Task: estimate the HISS result for nitrogen vacancy near the Al2O3/Al0.25Ga0.75N(0001) interface (6.1 Å into Al0.25Ga0.75N from interface 2, N-polarity (000-1) face of Al0.25Ga0.75N touching Al2O3, 1 bonds to Al and 3 to Ga) (remark: one site in one model; the same calculation in HSE06 missed its lab check).
Answer: E(+3/+1) − E_V, with E_V of Al0.25Ga0.75N 0.99 eV, E(+1/0) − E_V, with E_V of Al0.25Ga0.75N 3.84 eV and E(0/-1) − E_V, with E_V of Al0.25Ga0.75N 4.08 eV

Q: What does HISS give for an N vacancy near the Si3N4/Al0.25Ga0.75N interface, polar faces of Al0.25Ga0.75N (2.3 Å into amorphous Si3N4 from interface 2 (N face, (000-1), of Al0.25Ga0.75N), site bonded to 3 Si) (remark: one site in one model; one charge is only metastable; the glass itself may hold the carrier; the defect moves or rebonds away from this site; not converged with the cell's size; the same calculation in HSE06 missed its lab check)?
A: The E(-1/-3) − E_V, with E_V of Al0.25Ga0.75N is 5.39 eV.